Calculated properties

Compound & Symmetry & System & Method & Remark & Result \\
\hline
tetragonal Y₃Ta₂N₅O₂ & I4/mmm, tetragonal & at 5 GPa & rMS-RPBEl & doubtful & hole mass (harmonic mean over directions) 0.203 m_e \\
trigonal SnGe₅Se₅Te & P3m1, trigonal & - & TASK & - & hole mass (harmonic mean over directions) 0.612 m_e \\
cubic Sr₂CdSeO₆ & Fm3̄m, cubic & - & DFT-r2SCAN & doubtful & hole mass (harmonic mean over directions) 1.286 m_e \\
PbSe3 & P21/m & - & r²SCAN+rVV10 & doubtful & hole mass (harmonic mean over directions) 0.227 m_e \\
trigonal RhTeBr & P3m1, trigonal & - & DFT-r2SCAN & doubtful & hole mass (harmonic mean over directions) 1.531 m_e \\
tetragonal Cs₂AuH₅ & I4mm, tetragonal & -3% biaxial strain in the (001) plane & DFT-r2SCAN & - & hole mass (harmonic mean over directions) 1.354 m_e; energy relative to the unstrained cell 2.266 meV/atom; mean in-plane stress, positive in tension -0.536 GPa \\
rhombohedral SrLa₂SnO₆ & R3̄, rhombohedral & - & WC & - & hole mass (harmonic mean over directions) 1.229 m_e; shear modulus (Hill average) 47.97 GPa; Young's modulus (Hill average) 123.3 GPa; elastic constant C11 210.7 GPa; elastic constant C12 94.12 GPa \\
hexagonal Hg₂NCl & P6₃/mmc, hexagonal & - & GLLB-SC & - & hole mass (harmonic mean over directions) 1.098 m_e \\
trigonal Ba₃SrNb₂O₉ & P3̄m1, trigonal & +2.4% uniaxial strain along [11-20], other dimensions held & DFT-r2SCAN & doubtful & hole mass (harmonic mean over directions) 1.881 m_e \\
triclinic C₂₀H₁₆Br₂ & P1̄, triclinic & at 6 GPa & r²SCAN+D3(BJ) & - & hole mass (harmonic mean over directions) 1.730 m_e \\
monoclinic SrTiAs₂O₈ & C2/c, monoclinic & - & DFT-r2SCAN & doubtful & hole mass (harmonic mean over directions) 4.657 m_e \\
trigonal ordered In₀.₅Al₀.₅Sb & P3m1, trigonal & - & DFT-PBEsol & - & hole mass (harmonic mean over directions) 0.085 m_e \\
monoclinic BeSnPSb & Cc, monoclinic & - & DFT-r2SCAN & - & hole mass (harmonic mean over directions) 0.149 m_e; shear modulus (Hill average) 43.55 GPa; Young's modulus (Hill average) 106.4 GPa; Poisson's ratio (Hill average) 0.222; longitudinal speed of sound in a polycrystal 4.974 km/s \\
monoclinic ordered BiTa₀.₅Nb₀.₅O₄ & P2/c, monoclinic & - & DFT-PBEsol & - & hole mass (harmonic mean over directions) 0.687 m_e \\
Ge2Si3 & Imma & - & DFT-r2SCAN & - & hole mass (harmonic mean over directions) 0.172 m_e \\
Ba2Cu2Cd2Te5 & C2/m & - & r²SCAN+D3(BJ)-ATM & - & hole mass (harmonic mean over directions) 0.326 m_e \\
HfPt2S6 & C2/m & - & rev-vdW-DF2 & - & hole mass (harmonic mean over directions) 0.765 m_e \\
triclinic C₆H₁₄P₄O₄Te₂ & P1̄, triclinic & - & DFT (LDA) & - & hole mass (harmonic mean over directions) 1.894 m_e \\
calcium ferrite-type CaAl₂O₄ & Pnma, orthorhombic & at 16 GPa & EV93 & - & hole mass (harmonic mean over directions) 1.422 m_e \\
fcc Ar & Fm-3m & at 1.5 GPa & r²SCAN+D3(BJ) & doubtful & hole mass (harmonic mean over directions) 1.939 m_e \\
LiCd2GaS4 & I-4 & - & DFT-r2SCAN & - & hole mass (harmonic mean over directions) 0.538 m_e \\
triclinic C₆H₁₀Cl₄N₄Sn & P1̄, triclinic & - & r²SCAN+rVV10 & - & hole mass (harmonic mean over directions) 1.433 m_e \\
A-type yttria & P3̄m1, trigonal & -3.6% uniaxial strain along [1-100] & DFT-PBEsol & - & hole mass (harmonic mean over directions) 0.870 m_e; energy relative to the unstrained cell 5.968 meV/atom; uniaxial stress, positive in tension -4.171 GPa \\
monoclinic Cd₄AtI₇ & Cm, monoclinic & - & DFT-r2SCAN & doubtful & hole mass (harmonic mean over directions) 0.796 m_e \\
Cs2SiH6 & Fm-3m & +1% uniaxial strain along [001] & DFT-r2SCAN & doubtful & hole mass (harmonic mean over directions) 1.997 m_e \\
trigonal CdZn₅SSe₅ & P3m1, trigonal & -2.4% uniaxial strain along [11-20] & DFT-PBEsol & - & hole mass (harmonic mean over directions) 0.269 m_e; energy relative to the unstrained cell 3.198 meV/atom; uniaxial stress, positive in tension -1.786 GPa \\
monoclinic gallium sesquisulfide (Ga₂S₃) & Cm, monoclinic & +0.8% uniaxial strain along [001] & LMBJ & doubtful & hole mass (harmonic mean over directions) 1.368 m_e \\
monoclinic C₆Cl₄S₄ & P2₁/c, monoclinic & +2.4% uniaxial strain along [001], other dimensions held & r²SCAN+D3(BJ) & - & hole mass (harmonic mean over directions) 2.856 m_e; energy relative to the unstrained cell 0.311 meV/atom; uniaxial stress, positive in tension 0.237 GPa \\
monoclinic C₂₈H₁₀F₈Se₄ & P2₁/c, monoclinic & - & HSE06+D3 & doubtful & hole mass (harmonic mean over directions) 1.962 m_e \\
rhombohedral Cd₂InSbO₆ & R3, rhombohedral & +2.25% uniaxial strain along [0001] & DFT-r2SCAN & doubtful: two programs disagree under PBEsol & hole mass (harmonic mean over directions) 2.155 m_e \\
PbClI & Pnma & - & rev-vdW-DF2 & doubtful & hole mass (harmonic mean over directions) 1.695 m_e \\
Ba4CuAuBi2 & P4/mmm & - & DFT (LDA) & doubtful: the gap is so narrow that the bands may be inverted & hole mass (harmonic mean over directions) 0.144 m_e \\